Within PET-OMat-S (machine-learned potential), Mg2CdHgTe4 (space group I-4) is found to have a heat of formation of -0.59 eV per atom. Ag3AsO3 (space group R3c) was studied in r2SCAN, where its heat of formation equals -0.67 eV per atom. Ba6Tc2N6O (space group R-3) was studied in r2SCAN, where its heat of formation equals -1.07 eV per atom. Within rev-vdW-DF2, Ti2Zr2Se7Te (space group Pm) is found to have a heat of formation of -1.19 eV per atom. Nb6GaSn (space group Pm-3) was studied in r2SCAN, where its heat of formation equals -0.21 eV per atom. Hf6RuTeSe (space group P-6) was studied in r2SCAN-L, where its heat of formation equals -0.52 eV per atom. Within RPA@r2SCAN, Ca2Ir3Pb (space group R-3m) is found to have a heat of formation of -0.25 eV per atom. Within LDA, HfIr5Sn4 (space group P4/mmm) (remark: doubtful: it includes the strain energy of another functional's geometry) is found to have a heat of formation of -0.12 eV per atom. MgHg3S4 (space group R3m) was studied in OFR2 (remark: doubtful: it includes the strain energy of another functional's geometry), where its heat of formation equals -0.53 eV per atom. MoRh2Co (space group Cmcm) was studied in MACE-MPA-0 (machine-learned potential), where its heat of formation equals -0.15 eV per atom. Within HSE06, MgCdY6Zn4 (space group P4/mmm) is found to have a heat of formation of -0.36 eV per atom. Within LDA, In2Sn (space group Fm-3m) is found to have a heat of formation of 0.06 eV per atom. Within r2SCAN, Li8Se3SO16 (space group P2) is found to have a heat of formation of -1.63 eV per atom. Within HSE06, Ru5Mo3 (space group P4/mmm) is found to have a heat of formation of 0.21 eV per atom. Within PBEsol, SrCu3InS4 (space group Ama2) is found to have a heat of formation of -0.76 eV per atom. Within PET-OMAD-S (machine-learned potential), Cs6RbKAg4P4 (space group Cm) is found to have a heat of formation of -0.32 eV per atom. Experimentally, Fe2P (P-62m) has a formation enthalpy of -160.25 kJ/mol, or -0.55363 eV/atom (298 K). Within r2SCAN, diiron phosphide (space group I4/mcm) is found to have a heat of formation of -0.09 eV per atom. HfNi4Au (space group F-43m) was studied in r2SCAN+rVV10, where its heat of formation equals -0.44 eV per atom. Within PET-OMAD-S (machine-learned potential), Ti2MoSiGe5 (space group C2) is found to have a heat of formation of -0.45 eV per atom. Within r2SCAN, CrV2MoO6 (space group R3) (remark: doubtful: it includes the strain energy of another functional's geometry) is found to have a heat of formation of -2.32 eV per atom. chromium disulfide (space group I-42d) was studied in LDA (remark: doubtful: it includes the strain energy of another functional's geometry), where its heat of formation equals -0.37 eV per atom. Within mBEEF, LaAlTa2O8 (space group I-4) (remark: doubtful: it includes the strain energy of another functional's geometry) is found to have a heat of formation of -3.14 eV per atom. Sn2Hg2SeTe3 (space group R-3m) was studied in PET-OMAD-S (machine-learned potential), where its heat of formation equals -0.19 eV per atom. CaMgZn2Se4 (space group Imm2) was studied in HSE06, where its heat of formation equals -1.19 eV per atom. Within PBEsol, NiAg2Cu5 (space group Pmmm) is found to have a heat of formation of 0.11 eV per atom. Within PBEsol, Mn3Fe2Ni2 (space group R3m) is found to have a heat of formation of 0.04 eV per atom. NbMoPtNi (space group Pmmm) was studied in WC (remark: doubtful: it includes the strain energy of another functional's geometry), where its heat of formation equals -0.32 eV per atom. Within rev-vdW-DF2, CuRuI6 (space group C2/m) is found to have a heat of formation of -0.37 eV per atom. Within r2SCAN, Ag2HgSiSe4 (space group Pmn2_1) is found to have a heat of formation of -0.32 eV per atom. Within r2SCAN+rVV10, SnGeIn2O5 (space group P3m1) is found to have a heat of formation of -1.25 eV per atom. AlGaPSb (space group Pm) was studied in r2SCAN, where its heat of formation equals -0.36 eV per atom. Within PBEsol, Cs3RbOCl2 (space group Immm) is found to have a heat of formation of -1.57 eV per atom.